DFT results

Compound  System  Method  Remark  net Ir gain per ALD cycle at a substrate temperature of 200 °C [atoms/nm²]  net Ir gain per ALD cycle at a substrate temperature of 300 °C [atoms/nm²]
Ir thermal ALD (CpIr(CH2CHCHCH2)/purge/HCOOH/purge) on Ir(111)  doses: 10 Pa for 2 s then 100 Pa for 10 s, with 5 s purges  a mean-field microkinetic model on r2SCAN+rVV10//rev-vdW-DF2 (worse than guessing on published processes)  this model missed its lab check; the model has no sink for the precursor's carbon, so any that stays limits growth; no growth of Ir, with solid C favoured; that may be false, as this functional puts deposition too far uphill  0.00  0.00